Calculations on layered hexagonal (held flat) GaN with Sb on 16.7% of the cation sites (stress-free, one quasi-random Ga40Sb8N48 cell) with r2SCAN+rVV10 yield a Bader charge of Ga (average) of 1.63 e, a Bader charge of Sb (average) of 1.60 e and a Bader charge of N (average) of -1.62 e.